Formula & System & Theory & Remark & ΔE_B(O 1s, initial state) with respect to the pristine-film O average [eV] & Initial-state O 1s core-level binding energy shift relative to the same atom in the defect-free structure [eV] \\
\hline
low-density a-InGaZnO4 model with ρ = 5.24 g·cm⁻³ & O atom (bonded to 2 In and 1 Ga; 3.77 Å from the defect) at an O vacancy (charge +2; the missing O was bonded to 1 Ga and 2 Zn; nearest metals Zn at 1.9 Å, Zn at 2.0 Å, Ga at 2.2 Å, Zn at 3.3 Å and Ga at 3.5 Å) & r2SCAN & not checked against measurements; a learned potential made the glass; without the cell's charged background, about 0.2 eV higher per unit of positive charge; with the core hole its sign may differ & -0.50 & 0.12 \\